compound  space group  functional  remark  result  observed
Mn₂MoO₆  P4₂/mnm  r2SCAN+U  -  maximum local moment m_max 3.20 μB; saturation magnetic polarisation J_s 1.00 T; unsigned degree of spin polarisation at E_F 100 %; energy of the lowest non-ferromagnetic order relative to the ferromagnetic state 35 meV per magnetic atom  -
UPt₂Ge₂  P4/nmm  DFT-r2SCAN  -  maximum local moment m_max 2.57 μB; saturation magnetic polarisation J_s 0.00 T; unsigned degree of spin polarisation at E_F 0.0 %; energy of the lowest non-ferromagnetic order relative to the ferromagnetic state -147 meV per magnetic atom  -
ZnMn₃O₄  P3m1  r2SCAN+U  -  maximum local moment m_max 4.00 μB; saturation magnetic polarisation J_s 0.00 T; energy of the lowest non-ferromagnetic order relative to the ferromagnetic state -135 meV per magnetic atom  -
KFeO₃  R-3  DFT-r2SCAN  -  maximum local moment m_max 2.34 μB; saturation magnetic polarisation J_s 0.00 T; energy of the lowest non-ferromagnetic order relative to the ferromagnetic state -137.2 meV per magnetic atom  -
Cs₂RbGdCl₆  P2₁/c  r2SCAN+rVV10  the magnetic order is undecided  maximum local moment m_max 6.94 μB; saturation magnetic polarisation J_s 0.23 T; energy of the lowest non-ferromagnetic order relative to the ferromagnetic state 0.0 meV per magnetic atom  -
NaFeBO3  P63/m  r2SCAN+U  -  maximum local moment m_max 3.31 μB; saturation magnetic polarisation J_s 0.00 T; energy of the lowest non-ferromagnetic order relative to the ferromagnetic state -3 meV per magnetic atom  -
Cs₂MnCl₆  Fm-3m  r2SCAN+U  -  maximum local moment m_max 3.18 μB; saturation magnetic polarisation J_s 0.00 T; energy of the lowest non-ferromagnetic order relative to the ferromagnetic state -1 meV per magnetic atom  -
Co₂VO₄  I4₁/amd  r2SCAN+U+rVV10  -  maximum local moment m_max 2.59 μB; saturation magnetic polarisation J_s 0.80 T  Co2VO4 (spinel, Fd-3m): saturation moment per atom = 0.03 μB (4 K)
Zr2Fe3Si  P63/mmc  DFT-r2SCAN  -  maximum local moment m_max 2.23 μB; saturation magnetic polarisation J_s 0.59 T; unsigned degree of spin polarisation at E_F 31 %; energy of the lowest non-ferromagnetic order relative to the ferromagnetic state 9 meV per magnetic atom  -
CuNiO₂  C2  DFT-r2SCAN  -  maximum local moment m_max 1.54 μB; saturation magnetic polarisation J_s 0.00 T  -
Y₂Co₇  R-3m  DFT-PBE  -  maximum local moment m_max 1.56 μB; saturation magnetic polarisation J_s 0.80 T; unsigned degree of spin polarisation at E_F 73 %; energy of the lowest non-ferromagnetic order relative to the ferromagnetic state 55 meV per magnetic atom  Y2Co7 (phase not stated): saturation moment per atom = 0.822 μB
Rb₂KFeF₆  Fm-3m  r2SCAN+U  the magnetic order is undecided  maximum local moment m_max 4.09 μB; saturation magnetic polarisation J_s 0.33 T; energy of the lowest non-ferromagnetic order relative to the ferromagnetic state 0.0 meV per magnetic atom  -